Simulation summary

crystal	system	method	E_kin,⊥(SiH) at t = 93.36 fs [eV]	E_kin,⊥(SiH) at t = 119.26 fs [eV]	E_kin,⊥(SiH) at t = 149.94 fs [eV]
(111) face of silicon with one hydrogen atom bonded to each outermost atom	recoil ejection of SiH from the surface, kick 25° from the outward normal at a random open azimuth to the group SiH as a whole, which has 3 Si-Si bonds to the surface and whose Si lies 1.50 Å below the highest atom, 1.15 nm² cell at 0 K, one trajectory after a recoil of 10.03 eV	r2SCAN molecular dynamics	0.68	0.45	0.31